Calculated properties

Formula	Case	Theory	Remark	Result
α-cristobalite SiO2(101) with 4.9 Q3 silanols (single Si-OH) per nm²	reaction O-Hf(OMe)3* + H2O + H2O → O-Hf(OH)(OMe)2* + MeOH + H2O (co-reactant's ligand exchange; following O-H* + Hf(OMe)4 → O-Hf(OMe)3* + MeOH; the grafted Hf is bonded to one O and one OH of the surface), 1.63 nm² cell	HSE06-D3(BJ)//r2SCAN+rVV10	not checked against measurements	joint adsorption energy of the two molecules in the pre-reaction state, bound if negative -1.69 eV; reaction energy ΔE, separated reactants → separated products 0.02 eV; reaction energy from separated reactants to adsorbed products, before desorption -1.35 eV; total desorption energy of the two gaseous products 1.38 eV
Si(111), with one H on each top Si atom	etch step (*Si)SiHCl2 + HF(g) + H2O(g) → *SiH + H2O(g) + SiHCl2F(g) (HF breaking the last Si-Si back bond, with H2O as the proton's relay), 1.15 nm² cell	rev-vdW-DF2//r2SCAN+rVV10	not checked against measurements	pre-reaction coadsorption energy of the two molecules (negative values indicate binding) -0.77 eV; overall reaction energy (isolated reactants to isolated products) -0.94 eV; reaction energy from separated reactants to adsorbed products -1.38 eV; total desorption energy of the two gaseous products 0.44 eV